First-principles data

Within MS2, hexagonal ordered Sn0.5Ge0.5 (space group P6_3mc, No. 186) (remark: doubtful: it includes the strain energy of another functional's geometry) is found to have an energy per atom referenced to the Amm2 structure of -75.92 meV/atom. Within DFT (r2SCAN), tetragonal Co1 Ir2 W1 (space group I4/mmm, No. 139) is found to have an energy per atom referenced to the Amm2 structure of 3.23 meV/atom, a ν_H of 0.275, a polycrystalline P-wave velocity of 5.421 km s⁻¹, a polycrystalline transverse sound velocity of 3.020 km s⁻¹ and a θ_D^el of 417.2 K.